Within r2SCAN+rVV10 with HSE06 band edges, the thallium indium diselenide (100)/KLaTe2(0001) interface is found to have a valence-band offset (TlInSe2 minus KLaTe2) of -1.39 eV and a conduction-band offset (TlInSe2 minus KLaTe2) of -2.41 eV.

Fm-3m CaTe(100) on R-3m CuInO2(01-12) was studied in r2SCAN+rVV10 with HSE06 band edges, where its valence-band offset (CaTe minus CuInO2) equals 0.681 eV and its conduction-band offset (CaTe minus CuInO2) equals 1.02 eV.

the potassium tantalate (110)/copper gallium diselenide (110) interface was studied in r2SCAN+rVV10 with HSE06 band edges, where its valence-band offset (KTaO3 minus CuGaSe2) equals -3.17 eV and its conduction-band offset (KTaO3 minus CuGaSe2) equals -1.10 eV.

P42/mnm NiF2(110) on F-43m InSb(110) was studied in r2SCAN+rVV10 with HSE06 band edges, where its valence-band offset (NiF2 minus InSb) equals -3.51 eV and its conduction-band offset (NiF2 minus InSb) equals 2.39 eV.

Within r2SCAN+rVV10 with HSE06 band edges, the zinc aluminum selenide (100)/phosphorus(010) interface is found to have a valence-band offset (ZnAl2Se4 minus P) of -2.71 eV and a conduction-band offset (ZnAl2Se4 minus P) of 0.127 eV.

Within r2SCAN+rVV10 with HSE06 band edges, the antimony trisulfide (100)/potassium magnesium hydride (110) interface is found to have a valence-band offset (Sb2S3 minus KMgH3) of 0.490 eV and a conduction-band offset (Sb2S3 minus KMgH3) of -1.34 eV.

Within r2SCAN+rVV10 with HSE06 band edges, the sodium bromide (100)/hexagonal cadmium selenide (10-10) interface is found to have a valence-band offset (NaBr minus CdSe) of -1.41 eV and a conduction-band offset (NaBr minus CdSe) of 2.47 eV.

Within r2SCAN+rVV10 with HSE06 band edges, Pa-3 SrN2O6(110) on I-42d AgAlTe2(110) is found to have a valence-band offset (SrN2O6 minus AgAlTe2) of -4.48 eV and a conduction-band offset (SrN2O6 minus AgAlTe2) of -0.665 eV.

the hafnium disulfide (0001)/tin dioxide (100) interface, coincidence cell 2 was studied in r2SCAN+rVV10 with HSE06 band edges, where its valence-band offset (HfS2 minus SnO2) equals 2.06 eV and its conduction-band offset (HfS2 minus SnO2) equals 1.05 eV.

Within r2SCAN+rVV10 with HSE06 band edges, P4/nmm CaHCl(001) on I-4 Cu2ZnSnS4(001), fit 2 is found to have a valence-band offset (CaHCl minus Cu2ZnSnS4) of -2.09 eV and a conduction-band offset (CaHCl minus Cu2ZnSnS4) of 1.50 eV.

the calcium magnesium nitride (0001)/CaZn2P2(0001) interface was studied in r2SCAN+rVV10 with HSE06 band edges, where its valence-band offset (CaMg2N2 minus CaZn2P2) equals -0.0459 eV and its conduction-band offset (CaMg2N2 minus CaZn2P2) equals 1.76 eV.

Within r2SCAN+rVV10 with HSE06 band edges, the zinc selenide (110)/osmium monosilicide (110) interface is found to have a valence-band offset (ZnSe minus OsSi) of -1.23 eV and a conduction-band offset (ZnSe minus OsSi) of 0.322 eV.

the tetragonal hafnium oxide (100)/lead sulfide (110) interface was studied in r2SCAN+rVV10 with HSE06 band edges, where its valence-band offset (HfO2 minus PbS) equals -2.64 eV and its conduction-band offset (HfO2 minus PbS) equals 3.23 eV.

Within r2SCAN+rVV10 with HSE06 band edges, I-4 ZnAl2Te4(100) on Imma Zn2SnO4(001) [spinel (100)] is found to have a valence-band offset (ZnAl2Te4 minus Zn2SnO4) of 1.09 eV and a conduction-band offset (ZnAl2Te4 minus Zn2SnO4) of 0.469 eV.

P213 ZrOS(100) on Fm-3m CaS(100) was studied in r2SCAN+rVV10 with HSE06 band edges, where its valence-band offset (ZrOS minus CaS) equals 0.0424 eV and its conduction-band offset (ZrOS minus CaS) equals 0.129 eV.

Within r2SCAN+rVV10 with HSE06 band edges, the cubic zirconia(111)/hexagonal gallium nitride (10-10) interface is found to have a valence-band offset (ZrO2 minus GaN) of -1.65 eV and a conduction-band offset (ZrO2 minus GaN) of 0.142 eV. In the lab, the interface of GaN with ZrO2 shows a valence band offset of 1 eV (GaN's edge is the higher, film, ZrO2 by atomic layer deposition, XPS) and a conduction band offset of 1.2 eV (ZrO2's edge is the higher, film, ZrO2 by atomic layer deposition, XPS).